transition state of the gas-phase reaction Hf(CH3)2Cp2 + Si(OH)(NH2)3 → Hf(OSi(NH2)3)(CH3)2Cp + CpH, singlet path; second reactant: a molecular model of a silanol on nitride; surface modeled: silicon nitride by ωB97X-D3(BJ) => breaking Hf–C bond length 2.69 Å, Hf–C Mayer BO (bond being broken) 0.61, breaking H–O bond length 1.25 Å, H–O Mayer BO (bond being broken) 0.35, r_Hf–O (forming bond) 2.11 Å, Mayer bond index for the forming Hf-O bond 0.58
gas-phase reaction Hf(CH3O)3Cp + cyclo[CH2SiH2CH2SiH2] → Hf(CH2SiH2CH2SiH2(cyclo[CHCHCHCHCH]))(CH3O)3, second reactant: a molecular model of a carbosilane ring of two Si; surface modeled: a low-k organosilicate by ωB97X-D3(BJ) => Hf···C separation in the product after cleavage of this bond 3.68 Å, Mayer bond order (MBO) of the cleaved Hf–C bond in the product 0.08, product Hf-C bond length (bond formed by the reaction) 2.24 Å, Mayer bond order (MBO) of the newly formed Hf–C bond in the product 0.90, product Si-C bond length (bond formed by the reaction) 1.91 Å, Mayer bond order (MBO) of the newly formed Si–C bond in the product 0.92
transition state of the gas-phase reaction Hf(N(CH3)2)3Cp + cyclo[NHSiH2NHSiH2] → Hf(cyclo[NSiH2NHSiH2])(N(CH3)2)3 + CpH, singlet path; second reactant: a molecular model of a silazane ring of two Si; surface modeled: silicon nitride by ωB97X-D3(BJ) => breaking Hf–C bond length 2.95 Å, Hf–C Mayer BO (bond being broken) 0.56, breaking H–N bond length 1.38 Å, H–N Mayer BO (bond being broken) 0.27, r_Hf–N (forming bond) 2.17 Å, Mayer bond index for the forming Hf-N bond 0.65
gas-phase reaction Hf(CH3)2Cp2 + cyclo[OSiH2OSiH2] → Hf(OSiH2OSiH2CH3)(CH3)Cp2, second reactant: a molecular model of a siloxane ring of two Si; surface modeled: silica by ωB97X-D3(BJ) => Hf···C separation in the product after cleavage of this bond 4.89 Å, Mayer bond order (MBO) of the cleaved Hf–C bond in the product 0.00, product Hf-O bond length (bond formed by the reaction) 1.99 Å, Mayer bond order (MBO) of the newly formed Hf–O bond in the product 0.90, product Si-C bond length (bond formed by the reaction) 1.86 Å, Mayer bond order (MBO) of the newly formed Si–C bond in the product 1.12
gaseous Hf(CF3)(OMe)3⁻, doublet, anion of: trimethoxo(trifluoromethyl)hafnium by ωB97X-D3(BJ) (remark: the ion is at best metastable) => distance from the hafnium centre to a ligand carbon atom 2.409 Å, distance from the hafnium centre to a ligand oxygen atom 1.986 Å, min ∠C-Hf-O 84 °, largest carbon–hafnium–oxygen bond angle 149 °, min ∠O-Hf-O 103 °, largest oxygen–hafnium–oxygen bond angle 145 °
metathesis reaction HfF₄ + Al(C₂H₅)₃ → Hf(C₂H₅)F₃ + Al(C₂H₅)₂F in the gas phase by ωB97X-D3(BJ) => Hf-C distance (new bond, first product) 2.20 Å, Mayer bond order of the first product's new hafnium–carbon bond 1.00, charge on Hf in the first product from Hirshfeld population analysis 0.95 e, Al–F internuclear separation for the new bond in the second-listed product 1.67 Å, Mayer bond order between the newly bonded Al and F atoms in the second product 1.06, q_Hirshfeld(Al) in product 2 0.63 e
gaseous Hf(CH2Ph)Cl3, name: (benzyl)trichlorohafnium by ωB97X-D3(BJ) => distance from the hafnium centre to a ligand carbon atom 2.222 Å, min. Hf-Cl distance (centre to ligand) 2.331 Å, longest center-to-ligand Hf–Cl distance 2.359 Å, min ∠C-Hf-Cl 101 °, largest carbon–hafnium–chlorine bond angle 125 °, min ∠Cl-Hf-Cl 104 °
the product complex of the gas-phase reaction Hf(CH3)2Cp2 + SiCl(OSiH3)3 → Hf(CH3)Cp2Cl + Si(CH3)(OSiH3)3, singlet; second reactant: a molecular model of a chloride; surface modeled: silica by ωB97X-D3(BJ) => Hf–C separation for the bond that undergoes scission in the reaction 4.63 Å, Mayer bond order for the hafnium–carbon bond that undergoes cleavage in the reaction 0.00, Si–Cl separation for the bond that undergoes scission in the reaction 3.91 Å, Mayer bond order for the silicon–chlorine bond that undergoes cleavage in the reaction 0.00, r(Hf–Cl) for the bond made in the reaction 2.42 Å, Mayer bond order of the new Hf–Cl bond made by the reaction 0.93
transition state of the gas-phase reaction Hf(MeCp)2(CH3)2 + Si(NH2)4 → Hf(NHSi(NH2)3)(MeCp)2(CH3) + CH4, singlet path; second reactant: a molecular model of an amino group; surface modeled: silicon nitride by ωB97X-D3(BJ) => breaking Hf–C bond length 2.64 Å, Hf–C Mayer BO (bond being broken) 0.59, breaking H–N bond length 1.27 Å, H–N Mayer BO (bond being broken) 0.31, r_Hf–N (forming bond) 2.30 Å, Mayer bond index for the forming Hf-N bond 0.59
the transition state of the gas-phase reaction Hf(CH3O)3Cp + HOSiH2OSiH2OH → Hf(OSiH2OSiH2OH)(CH3O)3 + CpH, singlet path, step 1 of 2; path: direct proton transfer from the second OH; second reactant: a molecular model of a pair of neighbouring silanols; surface modeled: silica by ωB97X-D3(BJ) => Hf–C separation for the bond that undergoes scission in the reaction 2.69 Å, Mayer bond order for the hafnium–carbon bond that undergoes cleavage in the reaction 0.51, H-O distance (shorter bond that the reaction breaks) 0.97 Å, H-O Mayer bond order (shorter bond that the reaction breaks) 0.87, H-O distance (longer bond that the reaction breaks) 1.25 Å, H-O Mayer bond order (longer bond that the reaction breaks) 0.35
product complex of the gas-phase reaction Hf(CH3O)3Cp + HOSiH2OSiH2OH → Hf(OSiH2OSiH2OH)(CH3O)3 + CpH, singlet; path: direct proton transfer from the second OH; second reactant: a molecular model of a pair of neighbouring silanols; surface modeled: silica by ωB97X-D3(BJ) => Hf–C separation for the bond that undergoes scission in the reaction 4.22 Å, Mayer bond order for the hafnium–carbon bond that undergoes cleavage in the reaction 0.00, H-O distance (shorter bond that the reaction breaks) 3.15 Å, H-O Mayer bond order (shorter bond that the reaction breaks) 0.00, H-O distance (longer bond that the reaction breaks) 3.33 Å, H-O Mayer bond order (longer bond that the reaction breaks) 0.00
intermediate of the gas-phase reaction Hf(CH3O)3Cp + Si(NH2)4 → Hf(CH3O)3(NH2) + Si(NH2)3(cyclo[CHCHCHCHCH]), singlet, with both the old and the new bonds; second reactant: a molecular model of an amino group; surface modeled: silicon nitride by ωB97X-D3(BJ) => Hf–C separation for the bond that undergoes scission in the reaction 2.98 Å, Mayer bond order for the hafnium–carbon bond that undergoes cleavage in the reaction 0.29, Si–N separation for the bond that undergoes scission in the reaction 1.96 Å, Mayer bond order for the silicon–nitrogen bond that undergoes cleavage in the reaction 0.76, r(Hf–N) for the bond made in the reaction 2.26 Å, Mayer bond order of the new Hf–N bond made by the reaction 0.59
reactant complex of the gas-phase reaction Hf(CH3O)3Cp + Si(O)(OSiH3)2 → Hf(OSi(OSiH3)2(cyclo[CHCHCHCHCH]))(CH3O)3, singlet; second reactant: a molecular model of a silanone, which is an Si=O; surface modeled: silica by ωB97X-D3(BJ) => Hf–C separation for the bond that undergoes scission in the reaction 2.61 Å, Mayer bond order for the hafnium–carbon bond that undergoes cleavage in the reaction 0.67, r(Hf–O) for the bond made in the reaction 4.25 Å, Mayer bond order of the new Hf–O bond made by the reaction 0.00, r(Si–C) for the bond made in the reaction 1.95 Å, Mayer bond order of the new Si–C bond made by the reaction 0.79
gas-phase reaction Hf(CH3)2Cp2 + cyclo[NHSiH2NHSiH2] → Hf(NHSiH2NHSiH2(cyclo[CHCHCHCHCH]))(CH3)2Cp, second reactant: a molecular model of a silazane ring of two Si; surface modeled: silicon nitride by ωB97X-D3(BJ) (remark: the new group bends back onto the metal, which a surface may not allow) => Hf···C separation in the product after cleavage of this bond 5.44 Å, Mayer bond order (MBO) of the cleaved Hf–C bond in the product 0.00, product Hf-N bond length (bond formed by the reaction) 2.11 Å, Mayer bond order (MBO) of the newly formed Hf–N bond in the product 0.91, product Si-C bond length (bond formed by the reaction) 1.90 Å, Mayer bond order (MBO) of the newly formed Si–C bond in the product 0.92
transition state of the gas-phase reaction Hf(CH3O)(MeCp)2(CH3) + C6H5OH → Hf(OC6H5)(CH3O)(MeCp)2 + CH4, singlet path; second reactant: a molecular model of a phenolic hydroxyl; surface modeled: an oxidised carbon mask, or a resist by ωB97X-D3(BJ) => breaking Hf–C bond length 2.47 Å, Hf–C Mayer BO (bond being broken) 0.67, breaking H–O bond length 1.16 Å, H–O Mayer BO (bond being broken) 0.45, r_Hf–O (forming bond) 2.45 Å, Mayer bond index for the forming Hf-O bond 0.30
the reactant complex of the gas-phase reaction HfCpCl3 + SiH3NHSiH3 → Hf(N(SiH3)2)Cl3 + CpH, singlet; second reactant: a molecular model of an imide bridge; surface modeled: silicon nitride by ωB97X-D3(BJ) => Hf–C separation for the bond that undergoes scission in the reaction 2.47 Å, Mayer bond order for the hafnium–carbon bond that undergoes cleavage in the reaction 1.91, H–N separation for the bond that undergoes scission in the reaction 1.02 Å, Mayer bond order for the hydrogen–nitrogen bond that undergoes cleavage in the reaction 0.88, r(Hf–N) for the bond made in the reaction 2.38 Å, Mayer bond order of the new Hf–N bond made by the reaction 0.36
gaseous HfMe2 by PBE0-D3(BJ) => d(Hf-C), centre to ligand 2.151 Å, IAO atomic charge at the Hf center 0.75 e, QTAIM atomic charge q(Hf) at the central atom 1.16 e
gas-phase reaction Hf(CH3)2Cp2 + cyclo[CH2SiH2CH2SiH2] → Hf(CH2SiH2CH2SiH2(cyclo[CHCHCHCHCH]))(CH3)2Cp, second reactant: a molecular model of a carbosilane ring of two Si; surface modeled: a low-k organosilicate by ωB97X-D3(BJ) => length of the first reactant's hafnium–carbon bond undergoing reaction 2.50 Å, Mayer bond order of the reacting Hf-C bond in the first reactant 1.67, q_Hirshfeld(Hf) in the first reactant 0.53 e, length of the silicon–carbon bond that reacts in the second reactant 1.89 Å, Mayer's bond order for the reacting silicon-carbon bond in the second-listed reactant 1.03, Si Hirshfeld charge (reaction site, second reactant) 0.34 e
intermediate of the gas-phase reaction Hf(MeCp)2(CH3)2 + HOSiH2OSiH2OH → Hf(OSiH2OSiH2OH)(MeCp)(CH3)2 + MeCpH, singlet, whose only reacting bonds are the old H-O and the new Hf-O and the new H-C; path: direct proton transfer from the second OH; second reactant: a molecular model of a pair of neighbouring silanols; surface modeled: silica; MeCpH: 1-methylcyclopentadiene by ωB97X-D3(BJ) => Hf–C separation for the bond that undergoes scission in the reaction 4.05 Å, Mayer bond order for the hafnium–carbon bond that undergoes cleavage in the reaction 0.03, H-O distance (shorter bond that the reaction breaks) 0.98 Å, H-O Mayer bond order (shorter bond that the reaction breaks) 0.83, H-O distance (longer bond that the reaction breaks) 2.95 Å, H-O Mayer bond order (longer bond that the reaction breaks) 0.00
intermediate of the gas-phase reaction HfCpCl3 + Si(NH2)4 → Hf(NH2)Cl3 + Si(NH2)3(cyclo[CHCHCHCHCH]), singlet, with both the old and the new bonds; second reactant: a molecular model of an amino group; surface modeled: silicon nitride by ωB97X-D3(BJ) => Hf–C separation for the bond that undergoes scission in the reaction 2.90 Å, Mayer bond order for the hafnium–carbon bond that undergoes cleavage in the reaction 0.41, Si–N separation for the bond that undergoes scission in the reaction 2.00 Å, Mayer bond order for the silicon–nitrogen bond that undergoes cleavage in the reaction 0.69, r(Hf–N) for the bond made in the reaction 2.20 Å, Mayer bond order of the new Hf–N bond made by the reaction 0.71
reactant complex of the gas-phase reaction HfCpCl3 + Si(NH2)(OSiH3)3 → Hf(NH2)Cl3 + Si(OSiH3)3(cyclo[CHCHCHCHCH]), singlet; second reactant: a molecular model of an amino group on oxide; surface modeled: silicon oxynitride by ωB97X-D3(BJ) => Hf–C separation for the bond that undergoes scission in the reaction 2.46 Å, Mayer bond order for the hafnium–carbon bond that undergoes cleavage in the reaction 1.88, Si–N separation for the bond that undergoes scission in the reaction 1.77 Å, Mayer bond order for the silicon–nitrogen bond that undergoes cleavage in the reaction 1.01, r(Hf–N) for the bond made in the reaction 2.38 Å, Mayer bond order of the new Hf–N bond made by the reaction 0.43
the gas-phase reaction Hf(CH3)2Cp2 + SiH(OSiH3)3 → HfH(CH3)Cp2 + Si(CH3)(OSiH3)3, second reactant: a molecular model of a hydride; surface modeled: silica by ωB97X-D3(BJ) => length of the first reactant's hafnium–carbon bond undergoing reaction 2.25 Å, Mayer bond order of the reacting Hf-C bond in the first reactant 1.07, q_Hirshfeld(Hf) in the first reactant 0.53 e, length of the silicon–hydrogen bond that reacts in the second reactant 1.47 Å, Mayer's bond order for the reacting silicon-hydrogen bond in the second-listed reactant 0.97, Si Hirshfeld charge (reaction site, second reactant) 0.56 e
transition state of the gas-phase reaction Hf(CH3O)(MeCp)2(CH3) + B(OH)(OSiH3)2 → Hf(OB(OSiH3)2)(CH3O)(MeCp)(CH3) + MeCpH, singlet path; second reactant: a molecular model of boron's hydroxyl; surface modeled: silica; MeCpH: 1-methylcyclopentadiene by ωB97X-D3(BJ) => breaking Hf–C bond length 2.64 Å, Hf–C Mayer BO (bond being broken) 0.67, breaking H–O bond length 1.27 Å, H–O Mayer BO (bond being broken) 0.30, r_Hf–O (forming bond) 2.15 Å, Mayer bond index for the forming Hf-O bond 0.46
gas-phase reaction HfCp2Cl2 + cyclo[NHSiH2NHSiH2] → Hf(NHSiH2NHSiH2(cyclo[CHCHCHCHCH]))CpCl2, second reactant: a molecular model of a silazane ring of two Si; surface modeled: silicon nitride by ωB97X-D3(BJ) => length of the first reactant's hafnium–carbon bond undergoing reaction 2.48 Å, Mayer bond order of the reacting Hf-C bond in the first reactant 1.80, q_Hirshfeld(Hf) in the first reactant 0.51 e